DFT results

Formula	Symmetry	System	Method	Result
orthorhombic Ga2PtSc (010) surface	#63	outermost layer Sc, subsurface 2 Ga	DFT-r2SCAN	azimuthally averaged tensile surface stress 0.9 N/m
orthorhombic CrCaSrF7 (010) surface	#62	outermost layer F, subsurface F and SrCaCrF3	r2SCAN+U	calculated band gap at the surface 3.81 eV